First-principles data

PET-OMat-S (machine-learned potential) run on YNiC2 (Amm2) finished: ΔHf = -0.4 eV per atom
PBEsol run on Fe4TeSO12 (Cmmm) finished: density = 5.660 g/cc, mean nearest-neighbour (NN) spacing = 1.810 angstrom, a-axis length = 6.190 angstrom, unit-cell parameter b = 6.392 angstrom, c lattice constant = 8.527 angstrom, mean S-site bond distance (CN = 6) = 1.695 angstrom
PBEsol run on sulvanite-type Cu3VTe4 (P-43m) (remark: without LO-TO splitting) finished: highest-frequency Γ mode without LO–TO splitting = 288 cm^-1
PBEsol run on NaSr2O6I (Fm-3m) (remark: doubtful) finished: mh* (harmonic average over directions) = 1.409 m0
PBEsol run on ordered Sn0.5Si0.5C (P3m1), ε_biax = -0.75% in the (0001) plane finished: strain perpendicular to the (0001) plane = 0.213 %
PBEsol run on Sb (I41/amd) finished: lowest Γ-point phonon frequency excluding acoustic modes (imaginary reported as negative) = 59.54 cm^-1
PET-OMat-S (machine-learned potential) run on HfFe3 (R-3m) finished: ΔHf = 0.0 eV per atom
PBEsol+D3(BJ) run on zinc-blende CdS (F-43m) finished: refractive index difference ne − no = 0.000 [experiment: CdS (P63mc): size of the birefringence = 0.014 (single crystal, at 550 nm)]
CHGNet 0.3.0 (machine-learned potential) run on ordered PbZr0.5Ti0.5O3 (P4mm), -0.5% strain applied along the [110] axis finished: mean atomic volume = 14 Å^3/atom
LDA run on TaP (I41md) finished: a-axis length = 3.297 angstrom, c lattice constant = 11.24 angstrom, density = 11.52 g/cc, mean nearest-neighbour (NN) spacing = 2.501 angstrom [experiment: a = 3.319, c = 11.341 Å (NbAs type), density = 11.143 g/cm³ (X-ray)]
GW (G₀W₀@PBE) run on ordered Na0.25Li0.75H (Pmmm), +1.5% biaxial strain in (100), no Poisson relaxation finished: calculated energy gap = 5.2 eV
PBE run on zinc-blende Sn0.5Ge0.5, at 4.5 GPa finished: mean atomic volume = 28 Å^3/atom